[RPBE] ordered ZnS0.75Te0.25 (P3m1), (11-20) facet, 9.8-Å-thick slab: calculated band gap = 1.9 eV
[r2SCAN] In10AlGaTe12, two-dimensional structure (remark: doubtful): ionization energy = 5.6 eV
[PBEsol] MnB2 (P6/mmm), neutral point defect V_B, 24-atom supercell: density of states within about 0.4 eV of the Fermi level = 0.342 states/eV per atom, net spin moment of the cell = 0.000 μB, largest spin moment on one atom = 2.029 μB
[PBEsol] Ge2NPO (Cc), (010) surface, 6.2 Å film: electron affinity = 4.4 eV